DFT results

Ac3Zn2Si4(112) (C2/m, #12) | r2SCAN+rVV10 | WF: 3.44 eV
LiSrIn4(013) (Immm, #71) | r²SCAN | WF: 3.27 eV